DFT results

LaRuPb [P4/nmm, no. 129]; PET-MAD-S 1.6 (machine-learned potential); E_form: -0.39 eV atom⁻¹
Pb3Zn2S5 [I4/mmm, no. 139]; PBEsol; E_form: -0.47 eV atom⁻¹